r²SCAN+D3(BJ) run on Ag3ICl2Br6 (space group C2/m) (remark: doubtful: it includes the strain energy of another functional's geometry) finished: mixing enthalpy with respect to C2/m AgIBr2 and C2/m AgClBr2 = 5.445 meV atom⁻¹